Calculated properties

| formula | functional | remark | thermochemical onset at 0 K [eV] |
|---|---|---|---|
| gas-phase dissociative electron attachment e⁻ + GeHEt → GeEt⁻ + H | ωB97M-V//ωB97X-D3(BJ) | not checked against measurements | 2.14 |